Calculated properties

HN(CH3)2 adsorbed on the Al/Sc-terminated Al3Sc(111) surface
functional: rev-vdW-DF2
closest N(ads)–Sc(surf) contact: 2.41 Å
intramolecular C–N bond length of the adsorbed species: 1.48 Å